| Crystal | Case | Theory | Remark | Result |
|---|---|---|---|---|
| Si(001)-(2×1)-H surface | reaction GaCl3(g) + H* → GaCl2* + HCl(g) (exchange with a surface group; the two bonds swap partners) at a surface Ge atom next to Ge, 2.36 nm² cell | ωB97M-V//r2SCAN+rVV10 with a CCSD(T) cluster correction | not checked against measurements | activation barrier relative to the adsorbed state 1.29 eV; energy of the transition state above the separated reactants 0.61 eV; reverse activation barrier measured from the adsorbed final state 0.96 eV; effective energy barrier including the desorption step (largest climb from any state to any later state) 1.29 eV |
| otherwise H-covered Si(001)-2×1 with rebonded SB steps | reaction Si2H6(g) → Si2H5* + H* (dissociative adsorption) at the two atoms of the upper terrace's last dimer (bare Si and bare Si), 4.73 nm² cell | RPBE//r2SCAN+rVV10 | r2SCAN+rVV10 missed its lab check on barriers; a bare dimer is flat rather than buckled in some state | activation barrier relative to the adsorbed state -0.08 eV; energy of the transition state above the separated reactants 0.23 eV; activation energy of the reverse reaction 1.90 eV; overall reaction barrier, maximum energy rise from any state to a subsequent state 0.31 eV |
| α-cristobalite SiO2(101) with 4.9 single silanols per nm² | etch step (*O)3SiBr + H2O(g) → (*O)2SiBr(OH) + *OH (H2O breaking the Si-O back bond), 1.63 nm² cell | rev-vdW-DF2//r2SCAN+rVV10 | r2SCAN+rVV10 missed its lab check on barriers; a lower path may exist | activation barrier relative to the adsorbed reactants 1.78 eV; ΔE_TS vs. isolated reactants 1.19 eV; reverse barrier height 0.17 eV |
| hydroxylated monoclinic ZrO2(-111), with 4.5 bridging OH per nm² | reaction C4H9S* → C4H8 + S* + H* at a full inhibitor layer of butanethiol (bound by BuSH + OH* → C4H9S* + H2O; 3.0 per nm²), 1.33 nm² cell | r2SCAN+rVV10 | this method missed its lab check on layers' densities and losses | E_a 2.29 eV; heat of reaction at the DFT energy level (ΔE), to adsorbed products 1.72 eV; reaction energy to the separated products 2.32 eV; energy cost of desorbing the volatile by-product 0.60 eV |
| bare RuAl(110) | etch step SF6(g) → F (on 1 Al) + SF5 (on 2 Ru), where the SF5 is held only through its F, with no bond from its S to the surface (SF6 breaking its S-F bond), 1.00 nm² cell | RPBE//r2SCAN+rVV10 | not checked against measurements; its electronic state is in doubt; r2SCAN+rVV10's magnetism here may be an artefact | activation barrier relative to the adsorbed state 0.26 eV; ΔE_TS (relative to the separated reactants) 0.43 eV; activation energy of the reverse reaction 2.74 eV; overall activation energy, taken as the largest climb from any state to a later one 0.43 eV |
| amorphous Ta2O5 surface with an OH density of 4.7 nm⁻² | reaction O-H* + SiMe3(NMe2) → O-SiMe3* + HNMe2 (SiMe3(NMe2) = (dimethylamino)trimethylsilane), 1.27 nm² cell | r2SCAN+rVV10 | this method missed its lab check on barriers; a lower path may exist; one patch of a glass that a learned potential made; the slab has a lower form | activation energy from the adsorbed state 0.55 eV; saddle-point energy relative to the isolated reactants -0.79 eV |
| W(110) (clean surface) | reaction MoCl5 → MoCl4* + Cl* at a full inhibitor layer of methanethiol (bound by MeSH → CH3S* + ½ H2; 8.1 per nm²), less one molecule per cell,, 1.48 nm² cell | optB88-vdW//r2SCAN+rVV10 | not checked against measurements; the adsorbed precursor is ionized, so this holds only at about one per cell; the reference layer relaxed to a lower form | activation energy from the adsorbed state 1.29 eV |
| Ru(0001) (clean surface) | reaction C4H11OSi* + H2O → SiMe3(OMe) + OH* at a full inhibitor layer of methoxytrimethylsilane (bound by SiMe3(OMe) → SiC4H11O* + ½ H2; 2.5 per nm²), 1.57 nm² cell | RPBE//r2SCAN+rVV10 | r2SCAN+rVV10 missed its lab check on layers' densities and losses; includes a rearrangement of the surface; some of the layer's molecules broke further as it was packed | activation energy from the adsorbed state 0.64 eV |